First-principles data

Calculations on Al2In2Au2AgCuTe8 (C2) with PBEsol+U (remark: doubtful: it includes the strain energy of another functional's geometry) yield an alloy formation enthalpy from the I-4 parent compounds CuAuInAlTe4 and AgAuInAlTe4 of 2.148 meV atom⁻¹.